First-principles data

formula  space group  case  theory  result  observed
half-Heusler BiHoPd  -  -  PET-OMat-S (machine-learned potential)  mean atomic volume 25.2 Å³ per atom  -
Ba2Cd(1 1 0) surface  I4/mmm, No. 139  17.8 Å thick film  MACE-MPA-0 (machine-learned potential)  γ_surf 0.32 J m-2  -
CoCuRu  -  slab cut parallel to the (10-10) plane, around 9 angstroms thick, outermost copper swapped out for platinum  HSE06  net magnetic moment μ 1.03 Bohr magnetons per atom  -
LiS2Y  I4_1/amd, No. 141  neutral interstitial O, 32-atom supercell  r2SCAN  maximum host-atom displacement 0.509 Å  -
Ba2HIO  -  slab cut parallel to the (100) plane, ca. 12 Å thick, in the ordered crystal's own setting  PBEsol  cell length a 4.295 Å; unit-cell parameter b 10.50 Å; z_max − z_min of the atomic positions 9.840 Å  -
Hf4Ni3PdTi4  Pm, No. 6  -  HSE06  mean density of states in a window of roughly ±0.4 eV centred on E_F 0.511 states/eV per atom  -
CuIn4Ni(1 0 1) surface  P4/mmm, No. 123  14.3 Å thick film  PBEsol  γ_surf 0.94 J m-2  -
O2Si  Ibam, No. 72  Si-site Ga (site 1 of 2), substitution level 1/18  PBEsol  calculated maximum gap around the Fermi energy 5.250 eV; calculated energy of the lowest unoccupied state relative to the highest occupied state 0.000 eV  undoped O2Si (α-quartz, P3121): band gap = 8.9 eV
Sc2CuGa3  P3m1  (11-20) surface, 6.3 Å film  PBEsol  γ_surf 1.59 J m-2  -
Mo4N3  Imm2, No. 44  -  r2SCAN  cell length a 2.854 Å; unit-cell parameter b 7.100 Å; c lattice constant 7.494 Å  -
Cu2MgSe4Si  Pmn2_1, No. 31  Se-site O (site 3 of 3), substitution level 1/16  MACE-MPA-0+D3(BJ) (machine-learned potential)  ΔE_sub -2.10 eV  -
Hf18BiSi11  Amm2  -  WC  mean density of states in a window of roughly ±0.4 eV centred on E_F 0.647 states/eV per atom  -
Pd5Ti4Zn  P4/mmm, No. 123  neutral Zn on the Ti site (site 1 of 2), 40-atom supercell  BEEF-vdW  mean density of states in a window of roughly ±0.4 eV centred on E_F 1.006 states/eV per atom  -
Pd2AuCuSn4  -  (10-10) film, about 11 Å thick, with Sb for the outermost Sn  optPBE-vdW  electron work function 4.78 eV  -
PtSiY  Pnma, No. 62  Y-site Lu, substitution level 1/8  r2SCAN  ΔE_sub 0.08 eV  -
ordered AgZn2Al0.5Ga0.5O4  Amm2, No. 38  -  MACE-MPA-0 (machine-learned potential)  mean atomic volume 12.9 Å³ per atom  -